According to r²SCAN, Al1 In1 O6 Ti1 Zn1 (R3, #146) (remark: doubtful) has an electron effective mass of 1.12 electron masses. According to GGA-PBEsol, Cu2 Lu2 S2 Se1 Te1 (Cm, #8) has an electron effective mass of 0.56 electron masses.